DFT results

Compound & Symmetry & Case & Method & Remark & Result \\
\hline
monoclinic HfO2 & P21/c & Ca–H complex (Ca_Hf–H_i), net spin moment: 1 μB for charge +2, 0 μB for charge +1 & HISS & the same atoms are lower as another defect; from an extrapolated curve; such values missed their lab check & relaxation energy (charge +2, from the geometry of charge +1) 1.35 eV; Huang Rhys factor (charge +2, from the geometry of charge +1) 43 \\
beta-Si3N4 & - & P–O complex (P_Si–O_i), total magnetic moment 0 μB for q = +1 and 1 μB for q = 0, metastable configuration at q = +1 & HSE06 & it has rearranged away from the named sites; the pair isn't bound at some charges; from an extrapolated curve; such values missed their lab check & relaxation energy (charge +1, from the geometry of charge 0) 1.82 eV \\
rhombohedral LaAlO3 & - & Cr atom occupying an Al lattice site, net spin moment: 2 μB for charge +1, 3 μB for charge 0 & r2SCAN & such values missed their lab check & relaxation energy (charge +1, from the geometry of charge 0) 0.83 eV; Huang Rhys factor (charge +1, from the geometry of charge 0) 16; effective phonon energy (charge +1, along the +1/0 configuration coordinate) 42 meV; relaxation energy (charge 0, from the geometry of charge +1) 0.90 eV; Huang Rhys factor (charge 0, from the geometry of charge +1) 17; effective phonon energy (charge 0, along the +1/0 configuration coordinate) 43 meV \\
Ge-I & - & substitutional W, net spin moment: 2 μB for charge 0, 1 μB for charge -1 & HISS & the spin is unsure; such values missed their lab check & relaxation energy (charge 0, from the geometry of charge -1) 0.06 eV; Huang Rhys factor (charge 0, from the geometry of charge -1) 2.8; effective phonon energy (charge 0, along the 0/-1 configuration coordinate) 21 meV; relaxation energy (charge -1, from the geometry of charge 0) 0.06 eV; Huang Rhys factor (charge -1, from the geometry of charge 0) 2.8; effective phonon energy (charge -1, along the 0/-1 configuration coordinate) 21 meV \\
molybdenite (MoS2) & P63/mmc & Cl atom occupying a S lattice site, net spin moment: 0 μB for charge +1, 1 μB for charge 0 & HSE06 & such values missed their lab check & relaxation energy (charge +1, from the geometry of charge 0) 0.32 eV; Huang Rhys factor (charge +1, from the geometry of charge 0) 9.8; effective phonon energy (charge +1, along the +1/0 configuration coordinate) 32 meV; relaxation energy (charge 0, from the geometry of charge +1) 0.15 eV; Huang Rhys factor (charge 0, from the geometry of charge +1) 7.6; effective phonon energy (charge 0, along the +1/0 configuration coordinate) 19 meV \\
α-quartz SiO2 & - & interstitial B atom, total magnetic moment 1 μB for q = 0 and 0 μB for q = -1, metastable configuration at q = 0 & r2SCAN & one charge is never the lowest (negative U); such values missed their lab check & relaxation energy (charge 0, from the geometry of charge -1) 1.43 eV; relaxation energy (charge -1, from the geometry of charge 0) 1.86 eV \\
diamond cubic Si & Fd-3m & Sb on Si's site next to interstitial Si, net spin 0 μB at charge +1 and 1 μB at charge 0, in a metastable form at charge +1 & r2SCAN & it has rearranged away from the named sites; one charge would lose its carrier to a band; such values missed their lab check & relaxation energy (charge +1, from the geometry of charge 0) 0.03 eV; Huang Rhys factor (charge +1, from the geometry of charge 0) 2.5; effective phonon energy (charge +1, along the +1/0 configuration coordinate) 13 meV; relaxation energy (charge 0, from the geometry of charge +1) 0.04 eV; Huang Rhys factor (charge 0, from the geometry of charge +1) 2.6; effective phonon energy (charge 0, along the +1/0 configuration coordinate) 14 meV \\
anatase TiO2 & I41/amd & Ge on Ti's site, net spin 1 μB at charge +1 and 0 μB at charge 0 & DD-r2SCAN & from an extrapolated curve; such values missed their lab check & relaxation energy (charge +1, from the geometry of charge 0) 1.12 eV; Huang Rhys factor (charge +1, from the geometry of charge 0) 25 \\
cubic Y2O3 & Ia-3 & Sb on Y's site, on the Y site with 6 O neighbours at a mean 2.28 Å, net spin 0 μB at charge 0 and 1 μB at charge -1, in a metastable form at charge -1 & HSE06 & one charge is never the lowest (negative U); from an extrapolated curve; such values missed their lab check & relaxation energy (charge -1, from the geometry of charge 0) 1.81 eV; Huang Rhys factor (charge -1, from the geometry of charge 0) 77 \\
InGaZnO4 & P2/m & N–H complex (N_O–H_i), ordered cation arrangement, at the O site with 2 Ga and 2 Zn nearest neighbours, mean distance 2.03 Å, net magnetization 1 μB in charge state +1 and 0 μB in charge state 0, metastable structure in charge state 0 & HISS & one charge is never the lowest (negative U); the pair isn't bound at some charges; such values missed their lab check & relaxation energy (charge +1, from the geometry of charge 0) 1.31 eV; Huang Rhys factor (charge +1, from the geometry of charge 0) 48; effective phonon energy (charge +1, along the +1/0 configuration coordinate) 24 meV; relaxation energy (charge 0, from the geometry of charge +1) 1.51 eV; Huang Rhys factor (charge 0, from the geometry of charge +1) 47; effective phonon energy (charge 0, along the +1/0 configuration coordinate) 29 meV \\
monoclinic Ga2O3 & - & Zn atom occupying a Ga lattice site, Ga site with 4 O ligands, mean bond length 1.84 Å, net spin moment 2 μB when the charge is +1 and 1 μB when it is 0, metastable geometry at charge 0 & r2SCAN & one charge would lose its carrier to a band; from an extrapolated curve; such values missed their lab check & relaxation energy (charge +1, from the geometry of charge 0) 0.65 eV; Huang Rhys factor (charge +1, from the geometry of charge 0) 18 \\
3C-GaP & - & Ga interstitial, net spin moment: 0 μB for charge +3, 1 μB for charge +2 & DD-r2SCAN & such values missed their lab check & relaxation energy (charge +3, from the geometry of charge +2) 0.13 eV; Huang Rhys factor (charge +3, from the geometry of charge +2) 4.3; effective phonon energy (charge +3, along the +3/+2 configuration coordinate) 29 meV; relaxation energy (charge +2, from the geometry of charge +3) 0.13 eV; Huang Rhys factor (charge +2, from the geometry of charge +3) 4.0; effective phonon energy (charge +2, along the +3/+2 configuration coordinate) 30 meV \\
ordered Hf0.5Zr0.5O2 & Pc & Si–vacancy complex (Si_Hf–V_O), 2Hf+1Zr-coordinated O site (mean 2.11 Å), net spin polarization 0 μB in the 0 charge state and 1 μB in the -1 charge state, -1 state taken in its metastable configuration & HSE06 & it has rearranged away from the named sites; from an extrapolated curve; such values missed their lab check & relaxation energy (charge -1, from the geometry of charge 0) 0.80 eV; Huang Rhys factor (charge -1, from the geometry of charge 0) 18 \\
diamond (C) & - & Ge–Mg complex (Ge_C–Mg_C), net spin moment: 1 μB for charge -1, 0 μB for charge -2 & HISS & it has rearranged away from the named sites; the pair isn't bound at some charges; such values missed their lab check & relaxation energy (charge -1, from the geometry of charge -2) 0.42 eV; Huang Rhys factor (charge -1, from the geometry of charge -2) 6.7; effective phonon energy (charge -1, along the -1/-2 configuration coordinate) 62 meV; relaxation energy (charge -2, from the geometry of charge -1) 0.50 eV; Huang Rhys factor (charge -2, from the geometry of charge -1) 7.5; effective phonon energy (charge -2, along the -1/-2 configuration coordinate) 67 meV \\
wurtzite AlN & - & Si–vacancy complex (Si_Al–V_N), total magnetic moment 1 μB for q = -1 and 0 μB for q = -2, metastable configuration at q = -2 & r2SCAN & one charge is never the lowest (negative U); a lower electronic state was found; such values missed their lab check & relaxation energy (charge -1, from the geometry of charge -2) 0.73 eV; Huang Rhys factor (charge -1, from the geometry of charge -2) 12; effective phonon energy (charge -1, along the -1/-2 configuration coordinate) 52 meV; relaxation energy (charge -2, from the geometry of charge -1) 0.69 eV; Huang Rhys factor (charge -2, from the geometry of charge -1) 11; effective phonon energy (charge -2, along the -1/-2 configuration coordinate) 52 meV \\
cubic GaAs & - & Ru atom occupying a Ga lattice site & HSE06 & unreliable, as a larger cell changes the relaxation energy greatly & relaxation energy (electron capture at charge +1) 0.20 eV \\
4H-SiC & - & pair made of a Cl atom occupying a C lattice site and a vanadium atom occupying a Si lattice site, C_h plus Si_h, net spin 2 μB at charge 0, 3 μB at charge -1, metastable at charge 0 & r2SCAN & the spin is unsure; depends on the cell's size; such values missed their lab check & relaxation energy (charge 0, from the geometry of charge -1) 0.42 eV; Huang Rhys factor (charge 0, from the geometry of charge -1) 7.4; effective phonon energy (charge 0, along the 0/-1 configuration coordinate) 50 meV; relaxation energy (charge -1, from the geometry of charge 0) 0.29 eV; Huang Rhys factor (charge -1, from the geometry of charge 0) 4.9; effective phonon energy (charge -1, along the 0/-1 configuration coordinate) 49 meV \\
zinc-blende ZnSe & F-43m & Ti on Zn's site, net spin 1 μB at charge +1 and 2 μB at charge 0 & DD-r2SCAN & such values missed their lab check & relaxation energy (charge +1, from the geometry of charge 0) 0.33 eV; Huang Rhys factor (charge +1, from the geometry of charge 0) 14; effective phonon energy (charge +1, along the +1/0 configuration coordinate) 22 meV; relaxation energy (charge 0, from the geometry of charge +1) 0.33 eV; Huang Rhys factor (charge 0, from the geometry of charge +1) 14; effective phonon energy (charge 0, along the +1/0 configuration coordinate) 22 meV \\
hafnon (HfSiO4) & - & Ge atom occupying a Hf lattice site, net spin moment: 1 μB for charge +1, 0 μB for charge 0 & HSE06 & from an extrapolated curve; such values missed their lab check & relaxation energy (charge +1, from the geometry of charge 0) 0.90 eV; Huang Rhys factor (charge +1, from the geometry of charge 0) 23 \\
hexagonal La2O3 & - & Ni atom occupying a La lattice site, total magnetic moment 2 μB for q = -1 and 1 μB for q = -2, metastable configuration at q = -2 & HISS & it has rearranged away from the named sites; such values missed their lab check & relaxation energy (charge -1, from the geometry of charge -2) 1.53 eV; relaxation energy (charge -2, from the geometry of charge -1) 1.70 eV \\
Si2N2O & Cmc21 & Sb atom occupying a Si lattice site, total magnetic moment 1 μB for q = -2 and 0 μB for q = -3, metastable configuration at q = -2 & HSE06 & one charge is never the lowest (negative U); the same atoms are lower as another defect; such values missed their lab check & relaxation energy (charge -2, from the geometry of charge -3) 1.25 eV; Huang Rhys factor (charge -2, from the geometry of charge -3) 32; effective phonon energy (charge -2, along the -2/-3 configuration coordinate) 34 meV; relaxation energy (charge -3, from the geometry of charge -2) 1.28 eV; Huang Rhys factor (charge -3, from the geometry of charge -2) 37; effective phonon energy (charge -3, along the -2/-3 configuration coordinate) 30 meV \\
m-ZrO2 & - & Sn atom occupying a Zr lattice site, net spin moment: 1 μB for charge +1, 0 μB for charge 0 & HSE06 & from an extrapolated curve; such values missed their lab check & relaxation energy (charge +1, from the geometry of charge 0) 0.98 eV; Huang Rhys factor (charge +1, from the geometry of charge 0) 26 \\
α-Al2O3 & R-3c & Te atom occupying an O lattice site, net spin moment: 0 μB for charge 0, 1 μB for charge -1 & r2SCAN & one charge is never the lowest (negative U); one charge would lose its carrier to a band; such values missed their lab check & relaxation energy (charge 0, from the geometry of charge -1) 2.63 eV \\
bixbyite In2O3 & - & Te atom occupying an O lattice site, total magnetic moment 0 μB for q = +6 and 1 μB for q = +5, metastable configuration at q = +6 & HSE06 & it has rearranged away from the named sites; a lower state was found; one charge is never the lowest (negative U); an unsure charge correction; such values missed their lab check & relaxation energy (charge +6, from the geometry of charge +5) 1.63 eV \\